| Formula | Case | Functional | Remark | Result |
|---|---|---|---|---|
| a-InGaZnO (In:Ga:Zn = 3:1:2) | O atom (bonded to 1 In and 2 Zn at 1.87 to 2.00 Å), non-defective cell, melt-quench realization 5 | r2SCAN with semicore states | such values missed their lab check; a learned potential made the glass | ¹⁷O quadrupolar coupling constant C_Q 3.97 MHz |
| gaseous SeI3⁻ | singlet, anion of: selenium triiodide | ωB97X-D3(BJ) | - | min. Se-I distance (centre to ligand) 2.490 Å; maximum centre-to-ligand Se–I distance 2.768 Å; smallest angle between two Se–I bonds at the same Se atom 94 deg; max. bond angle I-Se-I 171 deg |
| SiCl4 adsorbed on an amorphous SiO2 surface with 2.1 –OTMS and 2.1 OH per nm² | not dissociated, surface concentration 0.69E14 cm-2 | ωB97M-V//r2SCAN+rVV10 | not checked against measurements; one small patch, and a learned potential made the glass | E_ads (negative for stable adsorption) -0.52 eV |
| CH3C(CH)N adsorbed on CoSi(100) exposing both Co and Si atoms | - | r2SCAN+rVV10//rev-vdW-DF2 | the same calculation in rev-vdW-DF2 missed its lab check; the slab's lower magnetic state isn't used | energy of formation from CH4(g), NH3(g) and H2(g) 3.22 eV |
| Ga2O3 (amorphous) | O atom (bonded to 3 Ga; 2.93 Å from the defect) at an O vacancy holding one H (charge +1; as H on metal; the missing O was bonded to 3 Ga; nearest metals Ga at 1.7 Å, Ga at 2.5 Å, Ga at 2.6 Å, Ga at 3.6 Å and Ga at 3.6 Å) | LAK on r2SCAN geometries | such values missed their lab check; a learned potential made the glass; includes a lasting rearrangement of the glass | ¹⁷O quadrupolar coupling constant C_Q 3.94 MHz |
| polar Pca2₁ HfO2 with cation-site fractions of 3.12% Al and 3.12% Ta | stress-free, single Hf30AlTaO64 special quasirandom structure, collective polarization reversal through the Pbcm intermediate with oxygen crossing the cation planes | HSE06 on r2SCAN+rVV10 geometries | - | calculated band gap E_g (at the transition state) 5.38 eV |
| interstitial O in amorphous In-Zn oxide (In:Zn = 1:5) | charge -1, with O bonded to Zn at 1.96 Å, In at 2.05 Å, In at 2.16 Å | r2SCAN meta-GGA | a learned potential made the glass; a lower form of another sort isn't counted | Bader charge q_Bader of that O -1.12 e |
| the gas-phase reaction HfCl(OH)3 → HfCl(OH)2 + OH | - | PBE0-D3(BJ) | - | d_reactant(Hf-O), leaving ligand 1.908 Å; total Wiberg-Mayer bond order to the leaving ligand 1.04; k_rel (relaxed force constant) of the bond undergoing dissociation 339 N/m; Bader charge of the leaving ligand in the reactant -0.66 e; ΔE_elec for dissociation into unrelaxed fragments 566 kJ/mol |
| Pca2₁ Hf0.5Zr0.5O2 with 6.25% Gd on cation sites, compensated by vacancies on 1.56% of O sites | (001) thin film under -3% epitaxial strain, equal biaxial, one Hf15Zr15Gd2O63 SQS supercell, single-domain, Cartesian 1 along the longest lattice vector of the polar cell, 3 along +P with fluorite as the zero of polarization | r2SCAN meta-GGA | not checked against measurements | elastic tensor component C44 89 GPa; elastic tensor component C55 91 GPa; elastic tensor component C66 138 GPa |
| a-InGaZnO (In:Ga:Zn = 1:1:4) | O atom (bonded to 1 In and 3 Zn at 2.00 to 2.11 Å), non-defective cell, melt-quench realization 1 | HSE06 on r2SCAN geometries | such values missed their lab check; a learned potential made the glass | ¹⁷O quadrupolar coupling constant C_Q 3.37 MHz |
| Si₂Ge≡Ge• centre near the SiO2/relaxed Si0.5Ge0.5(001) interface | 0.9 Å into the Si0.5Ge0.5 from interface 1, total charge 0, reaction: Ge• + H2O → Ge-OH + H | RPBE + transition-state theory with a kT/h prefactor | one path at one site in one model; the released atom ends up bonded, not free; the products have a lower arrangement; not checked against measurements | log10(k_rev/s⁻¹) with zero-point energy correction at 125 °C 9.4; log10(k_rev/s⁻¹) with zero-point energy correction at 400 °C 11.1 |
| gas-phase reaction PH3 + H2O → PH2(OH) + H2 | - | transition-state theory on PBE0-D3(BJ) | not checked against measurements; the barrier from the reactants' complex may be much higher | log10 of the rate per molecule in s⁻¹ at a co-reactant partial pressure of 100 Pa and 200 °C -25.8; log10 of the rate per molecule in s⁻¹ at a co-reactant partial pressure of 100 Pa and 300 °C -20.7; log10 of the rate per molecule in s⁻¹ at a co-reactant partial pressure of 100 Pa and 400 °C -17.1 |
| Cu2O(100) with 5.6×10¹⁴ cm⁻² bridging OH (copper native oxide model) | reaction [C6H6N]* + Hf(NMe2)4 → NMe2* + [C6H6N]Hf(NMe2)3 (Hf(NMe2)4 = tetrakis(dimethylamido)hafnium) at a full inhibitor layer of aniline (bound by aniline + OH* → C6H6N* + H2O; 4.2 per nm²), lateral cell area: 1.43 nm² | rev-vdW-DF2//r2SCAN+rVV10 | not checked against measurements; a surface atom is drawn up, over an unknown barrier; an inhibitor lifts off the surface, over an unknown barrier; from a constrained structure, not a true saddle | transition-state energy relative to the separated reactants 3.23 eV; E_TS − E_IS, with the adsorbed state as initial state (IS) 3.85 eV |
| bare Cu(111) | reaction Hf(NO3)4 → HfN4O12* (with its ring open) at a full inhibitor layer of butanethiol (bound by BuSH → C4H9S* + ½ H2; 6.1 per nm²), less one molecule per cell,, 1.48 nm² cell, gas at 10 Pa | transition-state theory on rev-vdW-DF2//r2SCAN+rVV10 | not checked against measurements; from a constrained structure, not a true saddle; the adsorbed precursor is ionized, so this holds only at about one per cell; the inhibitors move aside, over an unknown barrier; the top may be a constrained point on the way into the layer; with estimated vibrations | Arrhenius activation energy at 250 °C, relative to the adsorbed state 2.41 eV; lg(k/s⁻¹) for the reaction starting from the adsorbed state, 250 °C -9.8 |
| gaseous MoHCl | name: chlorohydridomolybdenum | PBE0-D3(BJ)//ωB97X-D3(BJ) | not checked against measurements | vertical IP 8.66 eV; adiabatic IP (cation undergoes rearrangement) 8.11 eV; E(neutral) − E(anion) with both at the neutral equilibrium geometry 1.08 eV; EA_adiab 1.77 eV; E(neutral) − E(anion) at the anion's equilibrium geometry 2.60 eV |
| vanadium on W's site in free-standing monolayer WS2 (2H) under 2% biaxial compression | - | rev-vdW-DF2 | not checked against measurements | E_form (neutral) relative to body-centered cubic V and W 0.01 eV |